crystal  space group  functional  real part ε1 of the complex permittivity for 633 nm light  imaginary dielectric function ε2(633 nm)
ZnIr2Ge  P4/mmm  r2SCAN meta-GGA  2.9  18
CaLa4Te5  I4/m  r2SCAN+rVV10  0.84  3.5
Al10Ir2La  Cmcm  r2SCAN meta-GGA  5.1  33
Ti3CAs  Cmcm  r2SCAN meta-GGA  1.2  18
Al4InAg3Ba2  P-4m2  r2SCAN meta-GGA  -7.1  16
In2CaGe  P4/mmm  r2SCAN meta-GGA  -23  18
Nb5MoRu2  I4/mmm  r2SCAN meta-GGA  -8.1  43
TaHfCAs  P-3m1  r2SCAN meta-GGA  -0.35  19